{"formula": "Mg3Sb2", "sg": "P-3m1", "case": "-1% uniaxial strain along [11-20]", "xc": "DFT (r2SCAN)", "remark": "without LO-TO splitting", "ω_max(Γ) [1/cm]": 252}
{"formula": "MoVTiC2", "sg": "R3m, #160", "xc": "DFT (r2SCAN)", "elastic stiffness coefficient c33 [GPa]": 463.7, "elastic stiffness coefficient c44 [GPa]": 114.8, "Drude ħω_p (rms average over x, y and z) [eV]": 4.237, "bare in-plane plasma frequency ω_p,ab [eV]": 4.212, "ω_p ∥ c [eV]": 4.286, "direction-averaged ρλ [10⁻¹⁶ Ω m²]": 13.94}
{"formula": "rhombohedral germanium telluride", "case": "under an applied pressure of 2 GPa", "xc": "B3PW91", "calculated minimum direct band gap [eV]": 1.280}
{"formula": "Zr3Al", "sg": "Pm-3m", "case": "at 8 GPa", "xc": "DFT-PBE", "density of states within about 0.2 eV of the Fermi energy [states/eV per atom]": 0.690, "Fermi velocity averaged over the Fermi surface [10⁵ m/s]": 3.576}